Simulation summary

[r2SCAN meta-GGA] Sr2Nb2O7 [Cmc21], -0.8% uniaxial strain along [001]: electron effective mass = 1.03 electron masses
[HSE06 hybrid DFT] CsAgAu2Se2 [C2/m, no. 12], +1.6% biaxial strain parallel to (001): electron effective mass = 0.39 electron masses